Computed values

Calculations on substitutional B paired with an interstitial Ni atom (B_{Si}–Ni_{i}) in c-silicon (charge -1, atom: Ni with 1 B at 2.02 Å and 6 Si at 2.37 to 2.48 Å, part of the defect) with PBEsol ΔSCF on r2SCAN geometries (remark: such values missed their lab check, which had only other elements; one k-point can split like atoms by about 0.3 eV) yield a core-level Ni 2p binding-energy shift (relative to interstitial Ni at charge 0) of -0.47 eV.